Computed values

Within ωB97M-V//r2SCAN+rVV10 with a CCSD(T) cluster correction, the etch step (*O)3Si(OH) + SF4(g) → (*O)3SiF + SF3(OH)(g) (SF4 replacing OH) on amorphous SiO2 with 4.1 OH per nm² (at a site where one Si atom starts bonded to O at 1.59, O at 1.61, O at 1.64, O at 1.65 Å, 1.45 nm² cell) (remark: not checked against measurements; a better way to the gas may need less; one patch of a glass that a learned potential made; one site of one small amorphous model; the surface is metastable, as it has a lower form) is found to have a desorption energy of the gaseous product of 0.20 eV.